formula	space group	functional	net magnetic moment μ [μ_B/atom]
BeCN₂	#119	r2SCAN	0.0
Ag₁₆Ge₈Mg₇PbSe₃₂	#1	HSEsol	0.0
Ta2MoTe6	C2/m	r2SCAN+D4	0.0
In₂Mo₃O₁₀W₂	#2	r2SCAN	0.0
BaCuS₃Y	#63	r2SCAN	0.0
HfNO₃Ta	#4	r2SCAN	0.0
Al₂ZnZr	#123	r2SCAN	0.0
MoO₆W	#11	r2SCAN+rVV10	0.0
Mn₃Ni₁₁O₁₆	#12	r2SCAN+U	0.1
B₄C₄Li₂Mg	#13	r2SCAN+rVV10	0.0
LiCu3	P63/mmc	r2SCAN	0.0
CaLa2HfO6	P21/c	r2SCAN	0.0
GaSb₂	#160	r2SCAN+rVV10	0.0
Mo₂SiTc	#86	PBEsol	0.0
AgCa₂Te₄Y	#139	r2SCAN+rVV10	0.0
Cs₂N₄TaV	#82	r2SCAN+rVV10	0.0